DFT results

| compound | case | theory | remark | reacting Ta···N separation at the transition state [angstrom] | reacting N···Ru separation at the transition state [angstrom] |
|---|---|---|---|---|---|
| bare Ru(0001) slab | reaction Ta(NMe2)5 → Ta(NMe2)4* + NMe2* (Ta(NMe2)5 = pentakis(dimethylamido)tantalum) at a full inhibitor layer of (dimethylamino)trimethylsilane (bound by SiMe3(NMe2) → SiC5H14N* + ½ H2; 1.9 per nm²), cell footprint 1.57 nm² | r²SCAN+rVV10 | the inhibitors move aside, over an unknown barrier | 3.12 | 2.37 |